Relaxed structures from a DFT study of randomly placed Co atoms on Si sites in CoSi2 (Fm-3m); 12.1 per 100 lattice sites, or 18% of the Si sites, begun with parallel moments

They can include metastable forms, forms that only their symmetry keeps from distorting, and reference structures, such as a clean host or a free molecule. Many lattices were held, and may come from another functional. Learned potentials proposed many of the starting structures, and made any amorphous part.

A periodic cell (94 Co and 113 Si atoms, net moment 8.2 μB), relaxed in PBEsol with the lattice free:
207
Lattice="10.562 -2.6363 7.8991 2.6511 13.2145 -0.0031 -5.3247 2.6444 13.2264" pbc="T T T"
Si 1.308 1.314 1.32
Si 1.327 6.65 1.298
Si 1.333 9.252 1.314
Si 3.966 11.927 1.326
Si 1.355 3.974 1.359
Co 2.654 10.58 2.64
Co 2.653 0.022 2.66
Co -0.003 2.665 2.659
Co 2.616 5.311 2.653
Si 3.932 3.992 3.945
Si 1.28 6.597 3.945
Si 3.968 6.654 3.92
Si 1.299 9.234 3.934
Si 6.595 9.243 3.948
Si -1.352 1.309 3.952
Si 1.295 1.326 3.989
Si 3.99 1.331 3.959
Co 1.333 3.982 3.96
Si 6.603 6.603 3.955
Si 3.948 9.262 3.971
Si 1.325 11.88 3.984
Si 3.995 11.897 3.976
Si 6.61 11.893 3.966
Co 5.275 5.307 5.244
Co -0.023 10.52 5.233
Co 5.324 0.038 5.251
Co 2.631 2.656 5.264
Co 0.014 5.257 5.271
Co 2.621 7.927 5.277
Co 7.913 7.942 5.288
Co 5.314 10.554 5.313
Co 2.612 13.198 5.304
Co -1.362 6.574 6.533
Si 9.291 6.596 6.548
Si 6.596 -1.315 6.596
Si -1.338 1.308 6.628
Si 1.311 1.318 6.6
Si 3.938 1.346 6.604
Si 6.631 1.389 6.586
Co 9.242 1.359 6.592
Si -1.323 3.99 6.63
Si 1.329 3.954 6.585
Co 3.98 3.97 6.588
Co 6.573 3.971 6.603
Si 9.219 3.955 6.602
Si 1.277 6.612 6.602
Si 3.929 6.568 6.577
Si 6.6 6.605 6.615
Si 3.97 9.227 6.602
Co 6.61 9.233 6.647
Si 1.313 9.268 6.598
Si 9.213 9.265 6.623
Co 1.233 11.874 6.587
Si 3.942 11.887 6.597
Si 6.641 11.923 6.582
Co 10.537 -2.614 7.892
Co 2.624 -0.005 7.92
Co 7.934 0.029 7.893
Co 0.001 2.648 7.936
Co 5.27 2.626 7.935
Co 10.578 2.665 7.918
Co 2.624 5.258 7.915
Co 7.941 5.302 7.874
Co -0.059 7.907 7.885
Co 5.238 7.901 7.891
Co 10.558 7.94 7.908
Co 2.608 10.594 7.903
Co 7.931 10.609 7.901
Co -0.012 13.226 7.941
Si 6.601 -1.312 9.204
Si 9.224 1.376 9.209
Si 3.944 3.934 9.224
Si 6.632 3.991 9.193
Co 9.216 3.975 9.236
Si 1.318 6.604 9.225
Si 3.981 6.601 9.226
Co 6.612 6.623 9.223
Si 9.208 6.608 9.225
Si 1.281 9.222 9.215
Co 6.634 9.199 9.211
Co 9.208 9.23 9.226
Si 3.954 9.252 9.198
Si 11.864 9.262 9.216
Si -1.328 11.896 9.229
Si 1.309 11.893 9.248
Si 3.961 11.894 9.242
Si 6.601 11.86 9.226
Si 9.237 -1.296 9.256
Si -1.352 1.337 9.251
Si 1.294 1.285 9.268
Si 3.931 1.326 9.261
Si 6.563 1.309 9.259
Si -1.362 3.968 9.252
Si 1.29 3.98 9.279
Si -1.322 6.585 9.254
Si -1.35 9.236 9.252
Co 10.577 5.31 10.511
Co 2.644 7.925 10.542
Co 5.29 10.535 10.538
Co -0.017 10.565 10.544
Co 10.535 10.551 10.532
Co 5.247 -0.032 10.572
Co 7.892 2.642 10.561
Co -2.668 2.655 10.591
Co 2.597 2.654 10.587
Co -0.01 5.287 10.595
Co 5.278 5.267 10.555
Co -2.675 7.937 10.569
Co 7.953 7.906 10.597
Co 2.607 13.196 10.601
Si 6.592 6.621 11.839
Si 6.599 9.226 11.842
Si 1.313 1.32 11.917
Si 3.94 1.303 11.88
Si 6.574 1.322 11.879
Si 9.22 1.346 11.872
Si 6.615 3.943 11.932
Si -3.978 3.982 11.913
Si -1.341 3.973 11.903
Co 1.309 3.969 11.905
Si 3.936 3.979 11.887
Co 9.21 3.997 11.902
Si -1.363 6.628 11.899
Si 1.321 6.607 11.898
Si 3.954 6.615 11.888
Co 9.227 6.554 11.868
Si 1.31 9.246 11.864
Si 3.938 9.247 11.889
Si 9.221 9.24 11.88
Si -1.328 9.278 11.906
Co -1.286 11.889 11.901
Co 1.261 11.908 11.912
Si 3.96 11.866 11.859
Si 6.597 11.87 11.92
Si 9.251 11.89 11.869
Si -1.355 14.539 11.913
Si 1.294 14.533 11.913
Co 7.913 0.005 13.21
Co 5.237 2.635 13.198
Co -0.004 2.662 13.216
Co -2.678 5.321 13.245
Co 2.625 5.276 13.226
Co 7.857 5.355 13.196
Co -0.019 7.935 13.188
Co 5.268 7.933 13.215
Co -2.652 10.579 13.21
Co 2.63 10.578 13.184
Co 7.925 10.554 13.198
Co 5.276 13.187 13.228
Co -0.039 13.277 13.237
Si 1.273 1.295 14.531
Si 3.907 1.341 14.527
Si 6.58 1.342 14.52
Si -1.363 3.993 14.54
Co 3.969 3.969 14.549
Co 6.568 3.984 14.514
Si 1.263 6.637 14.521
Si 3.907 6.597 14.529
Si 9.212 6.622 14.468
Co -1.35 6.656 14.548
Co -1.36 9.208 14.541
Si 3.92 9.247 14.522
Co 9.254 9.229 14.524
Si 1.272 9.295 14.507
Si 6.603 9.281 14.51
Si -1.335 11.91 14.505
Co 1.281 11.902 14.493
Si 3.93 11.878 14.525
Co 6.596 11.873 14.527
Si 9.208 11.876 14.52
Si 1.289 14.568 14.529
Si 1.304 3.982 14.551
Si 6.562 6.587 14.556
Co 5.229 -0.003 15.827
Co 7.892 2.658 15.836
Co 2.589 7.95 15.841
Co 7.903 7.938 15.83
Co -0.038 10.598 15.834
Co 2.586 13.2 15.837
Co 2.6 2.648 15.858
Co -0.047 5.319 15.855
Co 5.238 5.312 15.88
Co 5.258 10.577 15.85
Co 1.289 3.998 17.149
Si 6.578 3.988 17.135
Co 6.587 6.616 17.14
Si 1.273 1.326 17.151
Si 3.934 1.3 17.175
Si 6.551 1.341 17.157
Si 3.877 4.005 17.17
Si 1.296 6.615 17.201
Si 3.941 6.646 17.152
Si 6.566 9.224 17.168
Si 3.913 9.281 17.173
Si 3.924 11.885 17.181
Si 6.601 11.866 17.164
Si 9.239 11.914 17.166
Co 5.219 2.686 18.478
Co 2.603 5.317 18.484
Co 5.269 7.912 18.472
Co 7.929 10.539 18.491
Co 5.243 13.209 18.489
Si 3.914 1.363 19.795
Si 6.538 3.989 19.813
Si 6.575 6.608 19.783
Si 6.581 9.267 19.829
Si 6.576 11.888 19.788

A periodic cell (94 Co and 113 Si atoms, net moment 31.6 μB), relaxed in PBEsol with the lattice free:
207
Lattice="10.5776 -2.6427 7.9153 2.6537 13.2388 -0.004 -5.3214 2.6467 13.2372" pbc="T T T"
Si 1.318 1.306 1.318
Si 1.326 6.655 1.306
Si 1.338 9.274 1.321
Si 3.969 11.945 1.332
Si 1.357 3.977 1.351
Co 2.655 0.014 2.665
Co 0.008 2.658 2.659
Co 2.612 5.311 2.668
Co 2.658 10.604 2.653
Si 3.975 6.664 3.927
Si 1.311 9.258 3.947
Si 6.6 9.255 3.945
Si -1.347 1.309 3.955
Si 1.308 1.327 3.998
Si 3.995 1.325 3.963
Co 1.335 3.985 3.967
Si 3.949 3.995 3.952
Si 1.292 6.624 3.956
Si 6.612 6.618 3.962
Si 3.962 9.279 3.972
Si 1.326 11.902 3.993
Si 4.002 11.918 3.985
Si 6.621 11.911 3.971
Co -0.036 10.539 5.24
Co 5.328 0.028 5.259
Co 2.649 2.665 5.278
Co 7.943 2.668 5.279
Co 0.014 5.278 5.271
Co 5.28 5.323 5.25
Co 2.638 7.952 5.288
Co 7.919 7.962 5.299
Co 5.322 10.57 5.316
Co 2.617 13.224 5.311
Co -1.352 6.601 6.548
Si 6.607 -1.321 6.608
Si -1.339 1.312 6.63
Si 1.316 1.325 6.609
Si 3.953 1.347 6.61
Si 6.639 1.364 6.597
Co 9.258 1.358 6.6
Si -1.325 3.998 6.626
Si 1.329 3.962 6.595
Co 3.995 3.977 6.598
Co 6.585 3.98 6.603
Si 9.232 3.963 6.622
Si 1.296 6.627 6.608
Si 3.946 6.59 6.589
Si 6.61 6.618 6.624
Si 9.288 6.613 6.569
Si 3.981 9.248 6.617
Si 1.319 9.293 6.605
Si 9.233 9.281 6.63
Co 1.236 11.899 6.593
Si 3.952 11.91 6.603
Si 6.646 11.944 6.594
Co 6.612 9.257 6.657
Co 10.557 -2.626 7.903
Co 2.63 0.003 7.927
Co 7.952 0.02 7.909
Co 5.286 2.625 7.945
Co -0.004 2.652 7.938
Co 10.587 2.665 7.93
Co 2.642 5.271 7.92
Co 7.931 5.297 7.911
Co -0.04 7.925 7.895
Co 5.262 7.925 7.918
Co 10.569 7.953 7.93
Co 2.617 10.619 7.916
Co 7.937 10.62 7.919
Co -0.017 13.248 7.945
Si 6.615 -1.313 9.221
Si 9.25 1.361 9.225
Si 3.957 3.943 9.23
Si 6.631 3.981 9.229
Si 1.327 6.619 9.239
Si 3.973 6.621 9.243
Si 9.229 6.616 9.241
Si 1.288 9.246 9.234
Si 3.954 9.278 9.221
Si 11.89 9.277 9.234
Si -1.33 11.915 9.242
Si 6.614 11.903 9.24
Si 9.259 -1.305 9.27
Si -1.352 1.334 9.255
Si 1.293 1.291 9.278
Si 3.939 1.33 9.272
Si 6.591 1.316 9.27
Si -1.359 3.977 9.26
Si 1.295 3.987 9.278
Co 9.25 3.992 9.255
Si -1.313 6.603 9.258
Co 6.622 6.651 9.25
Co 6.638 9.214 9.253
Si -1.346 9.256 9.261
Co 9.212 9.257 9.252
Si 1.307 11.916 9.259
Si 3.972 11.923 9.254
Co 10.599 5.325 10.537
Co 5.309 10.563 10.548
Co 5.267 -0.019 10.583
Co -2.668 2.658 10.594
Co 2.605 2.664 10.59
Co 7.931 2.652 10.573
Co -0.001 5.298 10.6
Co 5.289 5.292 10.559
Co 2.643 7.948 10.566
Co 7.969 7.922 10.623
Co -2.671 7.951 10.577
Co -0.016 10.588 10.562
Co 10.557 10.567 10.55
Co 2.609 13.217 10.61
Si 1.322 1.32 11.919
Si 3.955 1.317 11.887
Si 6.597 1.332 11.887
Si 9.248 1.338 11.887
Si -3.971 3.986 11.922
Si -1.332 3.977 11.906
Co 1.318 3.976 11.916
Si 3.946 3.991 11.892
Si 6.629 3.954 11.925
Co 9.243 4.017 11.915
Si -1.354 6.637 11.909
Si 1.329 6.615 11.917
Si 3.962 6.633 11.904
Si 6.599 6.63 11.871
Co 9.238 6.567 11.889
Si -1.324 9.287 11.922
Si 1.312 9.272 11.89
Si 3.951 9.27 11.91
Si 6.606 9.255 11.871
Si 9.235 9.274 11.911
Co -1.289 11.908 11.919
Co 1.266 11.93 11.933
Si 3.967 11.893 11.876
Si 6.616 11.902 11.927
Si 9.267 11.917 11.882
Si -1.349 14.558 11.919
Si 1.294 14.555 11.92
Co 7.928 0.003 13.221
Co 5.257 2.647 13.204
Co 0.004 2.658 13.219
Co 2.64 5.282 13.241
Co 7.865 5.337 13.226
Co -0.011 7.942 13.212
Co 5.279 7.951 13.234
Co -2.648 10.586 13.233
Co 2.643 10.602 13.206
Co 7.934 10.583 13.226
Co 5.294 13.218 13.238
Co -2.664 5.321 13.257
Co -0.035 13.301 13.25
Si 1.286 1.303 14.543
Si 6.597 1.347 14.533
Si 3.928 1.35 14.538
Co 6.576 4 14.534
Si 1.281 6.642 14.544
Si 9.226 6.621 14.501
Co 9.267 9.246 14.538
Si 1.289 9.3 14.527
Si 3.931 9.265 14.545
Si 6.612 9.299 14.536
Si -1.329 11.93 14.521
Co 1.287 11.925 14.508
Si 3.952 11.902 14.543
Co 6.604 11.906 14.547
Si 9.229 11.908 14.538
Si 1.301 14.59 14.54
Si -1.353 3.98 14.551
Si 1.314 3.982 14.555
Co 3.987 3.978 14.564
Si 3.926 6.602 14.551
Si 6.568 6.609 14.577
Co -1.346 6.661 14.574
Co -1.358 9.223 14.56
Co 5.245 0.003 15.847
Co -0.031 10.604 15.839
Co 2.601 13.224 15.849
Co 2.617 2.655 15.865
Co 7.914 2.663 15.854
Co -0.036 5.316 15.866
Co 5.259 5.324 15.908
Co 2.608 7.957 15.865
Co 7.918 7.952 15.851
Co 5.27 10.598 15.876
Si 1.289 1.331 17.165
Si 3.949 1.308 17.195
Si 6.571 1.344 17.174
Co 1.304 4.001 17.171
Si 3.897 4 17.187
Si 6.6 3.993 17.161
Si 1.309 6.617 17.218
Co 6.603 6.633 17.17
Si 3.957 6.656 17.182
Si 6.577 9.24 17.192
Si 3.925 9.299 17.198
Si 3.935 11.91 17.204
Si 6.617 11.892 17.19
Si 9.25 11.935 17.187
Co 5.245 2.685 18.505
Co 5.279 7.93 18.505
Co 7.944 10.553 18.519
Co 5.262 13.236 18.509
Si 3.936 1.358 19.818
Si 6.566 3.991 19.842
Si 6.594 6.619 19.808
Si 6.588 11.904 19.813
Si 6.601 9.275 19.863
